At the rev-vdW-DF2//r²SCAN+rVV10 level, the reaction Cr* + F* + Al(CH3)3(g) → Cr(CH3)* + AlF(CH3)2(g) at a top Cr atom (originally bonded to 5 F) on CrF3(01-12) (5-fold-coordinated site) (1.27 nm² slab cell) (remark: not checked against measurements; its electronic state is in doubt) shows a reaction energy for uptake of the ligand of -0.27 eV.